Sr-doped polar orthorhombic ZrO2 (Pca2₁) with Sr on 3.12% of cation sites and charge-compensating vacancies on 1.56% of O sites, (111) thin film under -3% epitaxial strain, equal biaxial, one Zr31SrO63 SQS supercell, single-domain, Cartesian 1 along the longest lattice vector of the polar cell, 3 along +P with fluorite as the zero of polarization | r2SCAN+rVV10 (remark: not checked against measurements) | elastic constant C44: 87 GPa | elastic constant C55: 93 GPa | elastic constant C66: 123 GPa
one iridium atom on an unsupported, defect-free monolayer of 1H-NbS2 | rev-vdW-DF2 (remark: the same calculation in r2SCAN+rVV10 missed its lab check) | binding energy (at its deepest site, against the free atom, positive if bound): 6.87 eV | energy relative to the free atom (at the transition state for passing through): -3.95 eV | energy relative to bulk Ir (at its deepest site): 0.84 eV | energy relative to bulk Ir (at the transition state for passing through): 3.76 eV
gaseous TeEt2⁺, doublet, cation of: diethyltellurium | ωB97X-D3(BJ) | Hirshfeld charge on the Te atom: 0.64 e | Hirshfeld charge on each ethyl ligand: 0.18 e | Hirshfeld spin population on the Te atom: 0.89 | Hirshfeld spin population on each ethyl ligand: 0.05
gas-phase reaction cyclo[C(CH2CH3)CH2CH2CHCHCH] → cyclo[C(CHCH3)CH2CHCHCHCH] + H2 | ωB97M-V//PBE0-D3(BJ) (remark: not checked against measurements) | reaction enthalpy at 298 K: 110.5 kJ/mol
amorphous SiO2 with a methylated surface, used as a model of SiOCH, having 2.8 Si-CH3 and 1.4 OH per square nanometer, reaction OH* + CF3COOH → O2CCF3* + H2O, 1.45 nm² supercell | ωB97M-V//r2SCAN+rVV10 (remark: not checked against measurements; one patch of a glass that a learned potential made; the slab may have a lower form) | reaction energy (from the separated reactants to the adsorbed products): -0.44 eV | reaction energy (from the separated reactants to the separated products): -0.07 eV | desorption energy of the gaseous product: 0.37 eV
elemental rhodium (Rh) in Fm-3m, dissolved Co | PBEsol on r2SCAN geometries (remark: the same calculation in r2SCAN missed its lab check on differences between solutes) | equilibrium activation energy of diffusion by vacancies, from its most stable site: 3.92 eV
low-density non-crystalline InGaZnO4 (mass density 5.24 g/cm³), Ga atom (with a share of the trapped electrons; neighbours O at 1.92, 2.01 and 2.09 Å; nearest metal Zn at 2.44 Å; 1.55 Å from the defect) at an O vacancy (charge 0; the missing O was bonded to 2 Ga and 1 Zn; nearest metals Zn at 1.5 Å, Ga at 1.5 Å, Ga at 2.6 Å, In at 3.3 Å and In at 3.8 Å) | HSE06 ΔSCF on r2SCAN geometries (remark: not checked against measurements; a learned potential made the glass; includes a lasting rearrangement of the glass) | core-level Ga 2p binding-energy shift (relative to its element's mean in the defect-free film): -0.42 eV
baddeleyite-type hafnium(IV) oxide, defect pair of a H interstitial and a H interstitial, charge -1, spin 1/2, about Ci symmetry, nucleus: Hf with 7 O at 2.04 to 2.25 Å, 4.39 Å from the atom with the most spin, mean of 2 alike | DD-PBE0 on HSE06 geometries (remark: this charge is never the stable one) | net spin on the atom (in its Voronoi cell): 0.008 electrons